Calculated properties

| Formula | Case | Method | Remark | Result |
|---|---|---|---|---|
| 4-atom Mo nanocluster on the CH3-capped Si(111) surface, one CH3 per top Si atom | minimum-energy configuration found, non-reacted with the surface | rev-vdW-DF2 | the same calculation in r2SCAN+rVV10 missed its lab check; an atom lies within the surface; includes the cost of raising sunken adatoms to the surface; rests on an intact structure that is metastable against reacting with the surface | average adatom–adatom binding energy per atom of the cluster, isolated-adatom reference (positive = attractive) 0.57 eV; detachment energy of one atom to an isolated adatom 2.18 eV |
| Mo6 adsorbed on the α-cristobalite SiO2(101) surface with 4.9 Si-H groups per nm² | minimum-energy configuration found, non-reacted with the surface | HSE06+D3(BJ)//r2SCAN+rVV10 | the same calculation in r2SCAN+rVV10 missed its lab check; rests on an intact structure that is metastable against reacting with the surface; the program warned about an electronic state | average adatom–adatom binding energy per atom of the cluster, isolated-adatom reference (positive = attractive) 2.23 eV; average binding energy per atom of the supported cluster, free-atom reference (positive = bound) 2.61 eV; E_frag (4 + 2 atoms, fragments adsorbed) 3.69 eV |
| Ni_5 on Ru(0001)-(2×2)-O (0.25 ML, hcp sites) | minimum-energy configuration found, non-reacted with the surface | RPBE | the same calculation in r2SCAN+rVV10 missed its lab check; rests on an intact structure that is metastable against reacting with the surface | average adatom–adatom binding energy per atom of the cluster, isolated-adatom reference (positive = attractive) 0.42 eV; detachment energy of one atom to an isolated adatom 0.52 eV; E_f/atom, referenced to the bulk metal 0.68 eV; average binding energy per atom of the supported cluster, free-atom reference (positive = bound) 3.45 eV; E_frag (3 + 2 atoms, fragments adsorbed) 0.94 eV |
| W_6/θ-TaN(0001) with 1 ML NH occupying the next N sites | minimum-energy configuration found, non-reacted with the surface | r2SCAN+rVV10 | this method missed its lab check; a larger cell may hold a lower, longer shape; rests on an intact structure that is metastable against reacting with the surface; the program warned about an electronic state; the slab's magnetism may be an artefact; an idealized termination | average adatom–adatom binding energy per atom of the cluster, isolated-adatom reference (positive = attractive) 0.96 eV; detachment energy of one atom to an isolated adatom 1.44 eV; E_f/atom, referenced to the bulk metal 3.03 eV; average binding energy per atom of the supported cluster, free-atom reference (positive = bound) 5.32 eV; E_frag (4 + 2 atoms, fragments adsorbed) 1.84 eV; E_frag (3 + 3 atoms, fragments adsorbed) 1.80 eV |
| a 6-atom W cluster on bare TiN(100) | lowest form found, unreacted with the surface | RPBE | the same calculation in r2SCAN+rVV10 missed its lab check; a larger cell may hold a lower, longer shape | average adatom–adatom binding energy per atom of the cluster, isolated-adatom reference (positive = attractive) 2.60 eV; E_f/atom, referenced to the bulk metal 2.28 eV; average binding energy per atom of the supported cluster, free-atom reference (positive = bound) 5.38 eV; E_frag (4 + 2 atoms, fragments adsorbed) 3.41 eV; E_frag (3 + 3 atoms, fragments adsorbed) 5.07 eV |
| a 4-atom Mn cluster on monolayer WSe2 | lowest form found, unreacted with the surface | PBEsol | the same calculation in r2SCAN+rVV10 missed its lab check | average adatom–adatom binding energy per atom of the cluster, isolated-adatom reference (positive = attractive) 1.14 eV; detachment energy of one atom to an isolated adatom 1.73 eV; average binding energy per atom of the supported cluster, free-atom reference (positive = bound) 1.93 eV; E_frag (2 + 2 atoms, fragments adsorbed) 2.65 eV |
| 4-atom In cluster on hydroxylated α-Al2O3(0001), with 15.3 bridging OH per nm² | minimum-energy configuration found, non-reacted with the surface | PBEsol | the same calculation in r2SCAN+rVV10 missed its lab check | average adatom–adatom binding energy per atom of the cluster, isolated-adatom reference (positive = attractive) 0.84 eV; detachment energy of one atom to an isolated adatom 1.59 eV; average binding energy per atom of the supported cluster, free-atom reference (positive = bound) 1.71 eV; E_frag (2 + 2 atoms, fragments adsorbed) 1.96 eV |
| Al5 cluster adsorbed on the bare WC(0001) surface with W termination | minimum-energy configuration found, non-reacted with the surface | PBEsol | the same calculation in r2SCAN+rVV10 missed its lab check; a larger cell may hold a lower, longer shape | average adatom–adatom binding energy per atom of the cluster, isolated-adatom reference (positive = attractive) 0.99 eV; detachment energy of one atom to an isolated adatom 1.35 eV; E_f/atom, referenced to the bulk metal -0.62 eV; average binding energy per atom of the supported cluster, free-atom reference (positive = bound) 4.42 eV; E_frag (3 + 2 atoms, fragments adsorbed) 1.39 eV |
| a 6-atom Ru cluster on bare TaC(100) | lowest form found, unreacted with the surface | PBEsol | the same calculation in r2SCAN+rVV10 missed its lab check; a larger cell may hold a lower, longer shape | average adatom–adatom binding energy per atom of the cluster, isolated-adatom reference (positive = attractive) 0.92 eV; detachment energy of one atom to an isolated adatom 1.36 eV; E_f/atom, referenced to the bulk metal 1.18 eV; average binding energy per atom of the supported cluster, free-atom reference (positive = bound) 6.59 eV; E_frag (4 + 2 atoms, fragments adsorbed) 1.34 eV; E_frag (3 + 3 atoms, fragments adsorbed) 1.41 eV |
| platinum cluster containing 4 atoms, supported on copper(100) | minimum-energy configuration found, non-reacted with the surface | r2SCAN+rVV10 | this method missed its lab check; a larger cell may hold a lower, longer shape | average adatom–adatom binding energy per atom of the cluster, isolated-adatom reference (positive = attractive) 0.28 eV; detachment energy of one atom to an isolated adatom 0.17 eV; E_f/atom, referenced to the bulk metal 0.42 eV; average binding energy per atom of the supported cluster, free-atom reference (positive = bound) 5.69 eV; E_frag (2 + 2 atoms, fragments adsorbed) 0.68 eV |
| Ti4 cluster on freestanding monolayer MoS2 with one in 16 top S atoms missing | minimum-energy configuration found, non-reacted with the surface | rev-vdW-DF2 | the same calculation in r2SCAN+rVV10 missed its lab check; each separated part has a vacancy of its own; rests on an intact structure that is metastable against reacting with the surface; the flat form isn't level | average adatom–adatom binding energy per atom of the cluster, isolated-adatom reference (positive = attractive) -1.19 eV; detachment energy of one atom to an isolated adatom -0.79 eV; E_frag (2 + 2 atoms, fragments adsorbed) -0.40 eV |
| Co_3 cluster on the clean GaN(10-10) surface | minimum-energy configuration found, non-reacted with the surface | rev-vdW-DF2 | the same calculation in r2SCAN+rVV10 missed its lab check; a much lower form may have been missed | average adatom–adatom binding energy per atom of the cluster, isolated-adatom reference (positive = attractive) 1.05 eV; detachment energy of one atom to an isolated adatom 1.28 eV; E_f/atom, referenced to the bulk metal 1.56 eV; average binding energy per atom of the supported cluster, free-atom reference (positive = bound) 3.61 eV |
| a 2-atom Cu cluster on bare rutile TiO2(110) | lowest form found, unreacted with the surface | PBEsol | the same calculation in r2SCAN+rVV10 missed its lab check; depends on the slab's thickness | average adatom–adatom binding energy per atom of the cluster, isolated-adatom reference (positive = attractive) 0.30 eV; detachment energy of one atom to an isolated adatom 0.61 eV; E_f/atom, referenced to the bulk metal 1.63 eV; average binding energy per atom of the supported cluster, free-atom reference (positive = bound) 2.45 eV |
| cluster of 5 Pd atoms on graphene | minimum-energy configuration found, non-reacted with the surface | PBEsol | the same calculation in r2SCAN+rVV10 missed its lab check | average adatom–adatom binding energy per atom of the cluster, isolated-adatom reference (positive = attractive) 0.94 eV; detachment energy of one atom to an isolated adatom 1.50 eV; E_f/atom, referenced to the bulk metal 1.97 eV; average binding energy per atom of the supported cluster, free-atom reference (positive = bound) 2.48 eV; E_frag (3 + 2 atoms, fragments adsorbed) 2.49 eV |
| silver cluster containing 3 atoms, supported on titanium(0001) | minimum-energy configuration found, non-reacted with the surface | r2SCAN+rVV10 | this method missed its lab check; the slab's magnetism may be an artefact | average adatom–adatom binding energy per atom of the cluster, isolated-adatom reference (positive = attractive) 0.17 eV; detachment energy of one atom to an isolated adatom 0.23 eV; E_f/atom, referenced to the bulk metal -0.01 eV; average binding energy per atom of the supported cluster, free-atom reference (positive = bound) 3.18 eV |
| Ir_2 cluster on a 1T-SnS2 monolayer | lowest-energy motif found, surface reactions not excluded | HSE06+D3(BJ)//r2SCAN+rVV10 | the same calculation in r2SCAN+rVV10 missed its lab check; it reacts with the surface, and a lower structure may well be missing | average adatom–adatom binding energy per atom of the cluster, isolated-adatom reference (positive = attractive) 0.94 eV; average binding energy per atom of the supported cluster, free-atom reference (positive = bound) 6.35 eV |